First-principles data

amorphous Ta76Zr13Hf11 oxide was studied in r²SCAN+rVV10 (remark: a learned potential made the glass), where its dens. equals 7.522 g/cm^3, its tensile modulus equals 105.064 GPa, its average cation coordination number equals 5.856, its mean bond length equals 2.008 Å and its formation energy equals -3.160 eV atom⁻¹. melt-quenched amorphous Si0.58B0.36Zr0.06O1.82 was studied in r2SCAN (remark: a learned potential made the glass), where its ε(0) equals 4.193.